## tetragonal SrPt$_2$GaSi in P4/nmm
r²SCAN results
bulk modulus: 119 GPa